Calculated properties

Compound & Case & Method & Remark & Result \\
\hline
shorted capacitor of wurtzite Al₀.₆₇Sc₀.₃₃N (0001) between a tungsten (110) bottom electrode and an aluminum (111) top electrode & 8 cation planes thick, ordered alloy with zigzag chains of the rarer cation, bcc W and fcc Al strained to fit the film, abrupt single-domain model, polarized toward the top interface & RPBE on r2SCAN+rVV10 geometries & not checked against measurements & out-of-plane electric field Ez inside the film (negative if antiparallel to P) 1.2 MV/cm \\
Pt(001)/P4mm-PbZr₀.₅Ti₀.₅O₃(001)/Pt(001) junction in short circuit & 16 cation planes thick, ending in (Zr,Ti)O2 below and PbO above, ordered alloy, fcc Pt strained to fit the film, abrupt single-domain model, polarized toward the top interface & PBEsol on r2SCAN+rVV10 geometries & not checked against measurements & out-of-plane electric field Ez inside the film (negative if antiparallel to P) -0.6 MV/cm \\
ferroelectric orthorhombic (Pca2_1) Hf₀.₅Zr₀.₅O₂(001) sandwiched between short-circuited Si-terminated CoSi₂(001) electrodes & 8 cation planes thick, ordered alloy, fluorite-type CoSi2 strained to fit the film, abrupt single-domain model, polarization counted from cubic fluorite, with 1/2 O added for each outermost cation at its top interface, polarized toward the top interface & TASK on r2SCAN+rVV10 geometries & not checked against measurements; the electrode is strained by up to 5.1% & out-of-plane electric field Ez inside the film (negative if antiparallel to P) -2.6 MV/cm \\
short-circuited Re(0001)/HfO₂(111)/Re(0001) capacitor with a polar Pca2_1 film & 6 cation planes thick, hcp Re strained to fit the film, abrupt single-domain model, polarization counted from cubic fluorite & RPBE on r2SCAN+rVV10 geometries & not checked against measurements & out-of-plane electric field Ez inside the film (negative if antiparallel to P) 1.3 MV/cm \\
Cu(001)/P4mm-PbZr₀.₅Ti₀.₅O₃(001)/Cu(001) junction in short circuit & 16 cation planes thick, ending in (Zr,Ti)O2 below and PbO above, ordered alloy, fcc Cu strained to fit the film, single domain, polarized toward the top interface & LDA on r2SCAN+rVV10 geometries & not checked against measurements & out-of-plane electric field Ez inside the film (negative if antiparallel to P) -1.4 MV/cm \\
zero-bias junction of w-Ga₀.₆₇Sc₀.₃₃N(0001) with Si-terminated CoSi₂(111) on both sides & 8 cation planes thick, ordered alloy with zigzag chains of the rarer cation, fluorite-type CoSi2 strained to fit the film, abrupt single-domain model & LDA on r2SCAN+rVV10 geometries & not checked against measurements & out-of-plane electric field Ez inside the film (negative if antiparallel to P) 3.0 MV/cm \\
short-circuited W(110)/Hf₀.₅Zr₀.₅O₂(001)/W(110) capacitor with a polar Pca2_1 film & 8 cation planes thick, ordered alloy, bcc W strained to fit the film, abrupt single-domain model, polarization counted from cubic fluorite, with Sr in place of all the outermost cations and 1 O removed for each outermost cation at its top interface, polarized toward the top interface & PBEsol on r2SCAN+rVV10 geometries & not checked against measurements; the film became distorted at an interface & out-of-plane electric field Ez inside the film (negative if antiparallel to P) 3.9 MV/cm \\
Cu(001)/P4mm-PbTiO₃(001)/Cu(001) junction in short circuit & 16 cation planes thick, ending in TiO2 below and PbO above, fcc Cu strained to fit the film, abrupt single-domain model, polarized toward the top interface, reached by spontaneous reversal from the opposite polarity & RPBE on r2SCAN+rVV10 geometries & not checked against measurements; the electrode is strained by up to 8.7%; a band edge is near the Fermi level in r2SCAN+rVV10, so carriers may spill into the film & out-of-plane electric field Ez inside the film (negative if antiparallel to P) -2.1 MV/cm \\
orthorhombic (Pca2_1) Hf₀.₅Zr₀.₅O₂(001) ferroelectric capacitor with O-terminated RuO₂(100) electrodes at zero bias & 8 cation planes thick, ordered alloy, rutile RuO2 strained to fit the film, abrupt single-domain model, polarization counted from cubic fluorite, with 1/2 O added and 1/2 H added for each outermost cation at its top interface, polarized toward the top interface & TASK on r2SCAN+rVV10 geometries & not checked against measurements; sensitive to spin & out-of-plane electric field Ez inside the film (negative if antiparallel to P) 0.9 MV/cm \\
short-circuited Ru/wz-AlN/Ru heterostructure with all layers (0001)-oriented & 8 cation planes thick, hcp Ru strained to fit the film, abrupt single-domain model, with 2/3 N added for each outermost cation at its top interface, polarized away from the top interface & PBEsol on r2SCAN+rVV10 geometries & not checked against measurements & out-of-plane electric field Ez inside the film (negative if antiparallel to P) 7.3 MV/cm \\
short-circuited W(110)/ZrO₂(001)/W(110) capacitor with a polar Pca2_1 film & 8 cation planes thick, bcc W strained to fit the film, abrupt single-domain model, polarization counted from cubic fluorite, with 1/2 O added and 1/2 H added for each outermost cation at its top interface, polarized away from the top interface & RPBE on r2SCAN+rVV10 geometries & not checked against measurements & out-of-plane electric field Ez inside the film (negative if antiparallel to P) 2.6 MV/cm \\
orthorhombic (Pca2_1) Hf₀.₅Zr₀.₅O₂(001) ferroelectric capacitor with C-terminated TiC(111) electrodes at zero bias & 8 cation planes thick, ordered alloy, rock-salt TiC strained to fit the film, single domain, polarization counted from cubic fluorite & RPBE on r2SCAN+rVV10 geometries & not checked against measurements; an electrode reconstructed; an interface reacted & out-of-plane electric field Ez inside the film (negative if antiparallel to P) 2.8 MV/cm \\
a shorted capacitor of tetragonal (P42/nmc) HfO2 (100) between Rh(110) electrodes & 8 cation planes thick, clamped to the polar phase's lattice, pseudocubic indices, fourfold axis in the plane along the polar phase's long axis, fcc Rh strained to fit the film, abrupt single-domain model & RPBE on r2SCAN+rVV10 geometries & not checked against measurements & OOP electric field magnitude in the film 0.9 MV/cm \\
short-circuited Ir(110)/Hf₀.₅Zr₀.₅O₂(001)/Ir(110) capacitor with a polar Pca2_1 film & 8 cation planes thick, ordered alloy, fcc Ir strained to fit the film, abrupt single-domain model, polarization counted from cubic fluorite & TASK on r2SCAN+rVV10 geometries & not checked against measurements & out-of-plane electric field Ez inside the film (negative if antiparallel to P) 2.2 MV/cm \\
a shorted capacitor of wurtzite Al0.67Sc0.33N (0001) between Pt(111) electrodes & 8 cation planes thick, ordered alloy with zigzag chains of the rarer cation, fcc Pt strained to fit the film, abrupt single-domain model, with Ru in place of the metal of the electrode's first plane at its top interface, polarized toward the top interface & PBEsol on r2SCAN+rVV10 geometries & not checked against measurements & out-of-plane electric field Ez inside the film (negative if antiparallel to P) 0.1 MV/cm \\
shorted capacitor of monoclinic (P21/c) ZrO2 (001) between RuAl(110) electrodes & 8 cation planes thick, clamped to the polar phase's lattice, twofold axis a along the polar phase's long axis, CsCl-type RuAl strained to fit the film, abrupt single-domain model & r2SCAN+rVV10 & not checked against measurements & OOP electric field magnitude in the film 0.5 MV/cm \\